an Rh atom dissolved interstitially in amorphous Zn2SiO4 (charge +1, Fermi level at the gap centre, ⟨lowest-energy site⟩ averaged over the simulation cells) was studied in PBEsol on r2SCAN geometries (remark: not checked against measurements; a learned potential made the glass), where its solution energy (against bulk Rh) equals 1.69 eV and its solution energy (against a free Rh atom) equals -4.99 eV. Within PBE0-D3(BJ)/SMD//B3LYP-D4 with 12 explicit outer waters, the aqueous redox couple [WOF3(OH)(H2O)]⁻/[WF3(OH)2(H2O)]⁻, written as [WOF3(OH)(H2O)]⁻ + H⁺ + e⁻ ⇌ [WF3(OH)2(H2O)]⁻ (remark: the method's mean absolute error on like measurements is 0.19 V; a species may have a lower form) is found to have a standard reduction potential vs SHE of -0.82 V.